Simulation summary

DFT-HSE06 predicts that a H–O defect pair (H(i)–O(i)) in β-silicon nitride (charge 0, spin 1/2, about C1 symmetry, nucleus: Si with 4 N at 1.73 to 1.74 Å, 2.96 Å from the atom with the most spin) (remark: this charge is never the stable one) has a N↑ − N↓ in the atom's Voronoi cell of -0.001 electrons and a Nd↑ − Nd↓ in the atom's PAW sphere of -0.001 electrons.

ωB97M-V//r2SCAN+rVV10 gives GaN(0001) with three Cl for every four top Ga atoms and adsorbed NH3 (coverage 0.95 per nm², reacted: its N on 1 Ga, Cl came loose from the slab, and in the surface 4 Ga-Cl bonds opened and 1 Ga-Cl bond formed) (remark: not checked against measurements; the slab has an unscreened polarization field; other products may be lower) a reactive chemisorption energy, gas-phase reference (negative = exothermic) of -1.54 eV.